* Zn2Ni3As [R-3m]: mBEEF (remark: doubtful: the average over energy may be far from the value at the Fermi level itself, and can even change the other way) density of states within about 0.2 eV of the Fermi energy 0.539 states/eV per atom
* Sn3Se4Te2 [P-3m1]: optB88-vdW density of states within about 0.2 eV of the Fermi energy 0.316 states/eV per atom
* CaPdGa2Si [I4mm]: r2SCAN meta-GGA density of states within about 0.2 eV of the Fermi energy 0.323 states/eV per atom
* AgCu2Sn2 [P-6m2]: HSE06 hybrid DFT density of states within about 0.2 eV of the Fermi energy 0.295 states/eV per atom
* ordered ZnGa0.5Al0.5 [C2/m], at 12 GPa: r2SCAN meta-GGA density of states within about 0.2 eV of the Fermi energy 0.266 states/eV per atom, mean Fermi velocity ⟨v_F⟩ 14.49 10⁵ m/s
* PdNiO2 [R-3m], +1% biaxial strain in the (0001) plane: r2SCAN+SOC density of states within about 0.2 eV of the Fermi energy 0.602 states/eV per atom, mean Fermi velocity ⟨v_F⟩ 3.015 10⁵ m/s, E(ε) − E(0) 2.159 meV per atom, average of the two in-plane principal stresses (tension taken as positive) 3.192 GPa
* LaYGa2Ge2 [P-3m1]: MS2 (remark: doubtful: the cell's symmetry or starting geometry may have kept it from a lower structure) density of states within about 0.2 eV of the Fermi energy 0.291 states/eV per atom
* ZrAuSn2 [P4/mmm]: TM density of states within about 0.2 eV of the Fermi energy 0.488 states/eV per atom, mean Fermi velocity ⟨v_F⟩ 5.541 10⁵ m/s
* Au6LiAg [Cmmm], -0.75% uniaxial strain along [010]: DFT (PBEsol) density of states within about 0.2 eV of the Fermi energy 0.275 states/eV per atom, E(ε) − E(0) 0.150 meV per atom, axial stress under uniaxial loading (tensile positive) -0.388 GPa
* TiMo2Si2C5 [R3m], +2% biaxial strain in the (0001) plane, other dimensions held: DFT (PBEsol) density of states within about 0.2 eV of the Fermi energy 0.421 states/eV per atom, E(ε) − E(0) 13.32 meV per atom, average of the two in-plane principal stresses (tension taken as positive) 8.781 GPa
* MgVGe [P4/nmm], at 4 GPa: SCAN density of states within about 0.2 eV of the Fermi energy 0.514 states/eV per atom
* Mn3Co [Pm-3m], on the lattice of Mn3Ir: HSE06 hybrid DFT density of states within about 0.2 eV of the Fermi energy 0.373 states/eV per atom, degree of spin polarisation around E_F -25.94 %, largest on-site spin moment 4.198 μ_B
* Sc2PBi [P63/mmc]: HISS density of states within about 0.2 eV of the Fermi energy 0.184 states/eV per atom, G_VRH 52.83 GPa, E_VRH 131.2 GPa, elastic stiffness constant C11 136.9 GPa, elastic stiffness constant C12 46.76 GPa, elastic stiffness constant C13 61.71 GPa
* MnFe2Pt [R-3m], on the lattice of MnFe2Ni: rev-vdW-DF2 (remark: doubtful) density of states within about 0.2 eV of the Fermi energy 1.277 states/eV per atom, mean Fermi velocity ⟨v_F⟩ 2.802 10⁵ m/s, degree of spin polarisation around E_F -0.11 %, largest on-site spin moment 2.136 μ_B
* La2PtTe [R-3m]: r2SCAN meta-GGA density of states within about 0.2 eV of the Fermi energy 0.566 states/eV per atom, mean Fermi velocity ⟨v_F⟩ 2.939 10⁵ m/s
* TaWMo2P4 [Amm2]: HSEsol+SOC density of states within about 0.2 eV of the Fermi energy 0.263 states/eV per atom
* LaAgMgCd4 [P4/mmm]: DFT-LDA density of states within about 0.2 eV of the Fermi energy 0.728 states/eV per atom
* In3Ir2Ag [P4/mmm], on the lattice of Cd3Ir2Ag: DFT (PBEsol) density of states within about 0.2 eV of the Fermi energy 0.530 states/eV per atom
* Hf2TiNbN4 [P2/m]: TM density of states within about 0.2 eV of the Fermi energy 0.389 states/eV per atom
* LaGeAl [P-6m2]: r2SCAN meta-GGA density of states within about 0.2 eV of the Fermi energy 0.228 states/eV per atom, mean Fermi velocity ⟨v_F⟩ 4.461 10⁵ m/s, direction-averaged resistivity scaling figure of merit (ρ_0λ) 47.59 10⁻¹⁶ Ω m², (ρλ)_ab 44.50 10⁻¹⁶ Ω m², (ρλ)_c 55.24 10⁻¹⁶ Ω m²
* Sc3RhAl3Si2 [P-62m]: DFT (PBEsol) density of states within about 0.2 eV of the Fermi energy 0.348 states/eV per atom, G_VRH 85.89 GPa, E_VRH 207.5 GPa, elastic stiffness constant C11 216.2 GPa, elastic stiffness constant C12 59.70 GPa, elastic stiffness constant C13 75.41 GPa
* PdPt3 [I4/mmm], on the lattice of PdCu3: HSE06 hybrid DFT density of states within about 0.2 eV of the Fermi energy 0.969 states/eV per atom, mean Fermi velocity ⟨v_F⟩ 4.535 10⁵ m/s
* TaRhNi4 [F-43m], -1.5% biaxial strain in the (001) plane: DFT (PBEsol) density of states within about 0.2 eV of the Fermi energy 1.095 states/eV per atom, E(ε) − E(0) 7.732 meV per atom, average of the two in-plane principal stresses (tension taken as positive) -7.212 GPa
* Ta3InB [Pm-3m]: optPBE-vdW density of states within about 0.2 eV of the Fermi energy 1.066 states/eV per atom, elastic stiffness constant C11 202.3 GPa, elastic stiffness constant C12 159.2 GPa, elastic stiffness constant C44 0.10 GPa
* La4PtIn3 [Pmm2]: r2SCAN+rVV10 density of states within about 0.2 eV of the Fermi energy 0.827 states/eV per atom
* PdGeTe [F-43m]: HISS+SOC density of states within about 0.2 eV of the Fermi energy 0.093 states/eV per atom
* Hf2V3Co [R-3m]: r2SCAN meta-GGA density of states within about 0.2 eV of the Fermi energy 0.639 states/eV per atom, orientationally averaged unscreened plasma frequency 2.736 eV, intraband plasma frequency ω_p (E ∥ ab) 2.601 eV, intraband plasma frequency ω_p (E ∥ c) 2.989 eV, direction-averaged resistivity scaling figure of merit (ρ_0λ) 22.01 10⁻¹⁶ Ω m², (ρλ)_ab 25.45 10⁻¹⁶ Ω m²
* HfTiWPd [P4mm], on the lattice of HfTiNbPd: DFT (PBEsol) density of states within about 0.2 eV of the Fermi energy 0.702 states/eV per atom, mean Fermi velocity ⟨v_F⟩ 3.923 10⁵ m/s, orientationally averaged unscreened plasma frequency 4.562 eV, intraband plasma frequency ω_p (E ∥ ab) 4.937 eV, intraband plasma frequency ω_p (E ∥ c) 3.698 eV, direction-averaged resistivity scaling figure of merit (ρ_0λ) 11.27 10⁻¹⁶ Ω m²
* Hf2ZrSe4Te2 [P3m1]: rVV10 density of states within about 0.2 eV of the Fermi energy 0.218 states/eV per atom, G_VRH 20.05 GPa, E_VRH 49.81 GPa, elastic stiffness constant C11 88.29 GPa, elastic stiffness constant C12 18.72 GPa, elastic stiffness constant C13 12.93 GPa
* SrNiCu2 [R3m]: N12 density of states within about 0.2 eV of the Fermi energy 0.457 states/eV per atom, mean Fermi velocity ⟨v_F⟩ 5.311 10⁵ m/s
* ZnLaAg2 [R-3m]: DFT-LDA density of states within about 0.2 eV of the Fermi energy 0.691 states/eV per atom, mean Fermi velocity ⟨v_F⟩ 5.031 10⁵ m/s
* PdAgZnIn [F-43m]: DFT (PBEsol) density of states within about 0.2 eV of the Fermi energy 0.279 states/eV per atom, mean Fermi velocity ⟨v_F⟩ 12.46 10⁵ m/s, G_VRH 20.62 GPa, E_VRH 58.67 GPa, elastic stiffness constant C11 131.9 GPa, elastic stiffness constant C12 122.7 GPa